Calculated properties

According to r2SCAN+rVV10, tetragonal (P42/nmc) ZrO2 with Gd on 6.25% of the cation sites and compensating vacancies on 1.56% of the O sites (clamped to the polar phase's (111) plane at -1% biaxial strain, in its own lowest orientation, one quasi-random Zr30Gd2O63 cell) has a mean Born effective charge of Gd of 4.07 e, a mean Born effective charge of Zr of 5.43 e and a mean Born effective charge of O of -2.72 e.
According to r2SCAN+rVV10, Gd-doped monoclinic Hf0.5Zr0.5O2 (P21/c) with Gd on 6.25% of cation sites and charge-compensating vacancies on 1.56% of O sites (polar-phase (001) in-plane lattice, ε_∥ = +2%, this phase in its lowest-energy epitaxial orientation, single quasirandom Hf15Zr15Gd2O63 supercell) has a mean Born effective charge of Gd of 3.96 e, a mean Born effective charge of Hf of 5.14 e, a mean Born effective charge of Zr of 5.23 e and a mean Born effective charge of O of -2.60 e.